Calculated properties

RbCa(NH2)3 in C2/c, #15 by DFT-r2SCAN (remark: has imaginary modes) → most imaginary phonon frequency -35 cm-1, highest phonon frequency 3494 cm-1